When Sc<sub>3</sub>Ru<sub>3</sub>ZnGa<sub>8</sub> [R3m] (dopants close together) is calculated with r2SCAN meta-GGA (remark: doubtful: the reference from which the result counts may be unsound), the pair association energy (negative favors association) is 0.059 eV.